Formula; Symmetry; Case; Method; Atomic volume [Å^3/atom]
ordered MoS1.25Se0.75; No. 156; +2% biaxial strain in the (0001) plane; rev-vdW-DF2; 19.4